Simulation summary

* La4YAu5(110) (space group P4/mmm), 10.4 Å thin film: DFT-PBEsol surface energy per unit area 0.84 J m⁻²
* NiCuAl2(11-20) (space group R3m), 5.5 Å thin film: r²SCAN+rVV10 (remark: doubtful) mean density of states in a window of roughly ±0.2 eV centred on EF 0.603 states/eV per atom
* Ni6TiSi3Ge (space group Amm2): DFT-HSE06 cell volume per atom 11.9 A^3/atom
* BeZn2CdSeTe3 (space group Cm): BLYP (remark: doubtful: it includes the strain energy of another functional's geometry) ΔH_mix relative to BeZn3SeTe3 (Cm) and BeCd3SeTe3 (Cm) 11.58 meV/atom
* CuGaAl(100) (space group P4/nmm), 4.1 Å thin film: DFT-HSE06 (remark: doubtful) mean density of states in a window of roughly ±0.2 eV centred on EF 0.305 states/eV per atom
* Cu4Al4S4Te3Se (space group Pm): DFT-r2SCAN reciprocal of the direction-averaged inverse hole effective mass 0.427 m_e, ΔH_mix relative to CuAlSTe (Ama2) and CuAlSSe (Ama2) -1.406 meV/atom
* Pt2Cu3 (space group Pm): DFT-r2SCAN a-axis length 6.440 Å, lattice parameter b 2.705 Å, lattice constant c 7.798 Å
* Ca4MgCo3S8 (space group Fmm2): DFT-PBEsol enthalpy of formation -1.23 eV atom⁻¹
* K2LiInAs2 (space group Cmce), (010) surface, 7.8 Å film: HSEsol electron affinity 1.15 eV
* TaNb3Co8 (space group P3m1): DFT-r2SCAN mean density of states in a window of roughly ±0.4 eV centred on EF 1.156 states/eV per atom, near-EF spin polarization -18.76 %, highest spin magnetic moment among all atomic sites 1.794 μB
* HgZnSSe(110) (space group P2221), 12.2 Å thin film: WC (remark: doubtful: it includes the strain energy of another functional's geometry) surface energy per unit area 0.26 J m⁻²
* pyrite-type SnO2, Pd at the Sn position, 1 out of 8: DFT-PBEsol energy of substitution 4.08 eV
* Cu2CdGeS3Se(010) (space group Cm), 3.9 Å thin film: HSE03 electron affinity 3.70 eV
* D022 TaPd3 (space group I4/mmm), Ni at the Ta position, 1 out of 9: HISS mean density of states in a window of roughly ±0.4 eV centred on EF 0.279 states/eV per atom, near-EF spin polarization 4.03 %, net magnetic moment of the simulation cell (spin only) 1.808 μB, highest spin magnetic moment among all atomic sites 1.585 μB
* Ni4Al(001) (space group I4/m), 7.1 Å thin film: rVV10 (remark: doubtful: it includes the strain energy of another functional's geometry) surface energy per unit area 2.38 J m⁻²
* SrCuInSe3 (space group P21/m), (010) surface, 4.0 Å film: DFT-PBEsol valence band maximum below the vacuum level 5.22 eV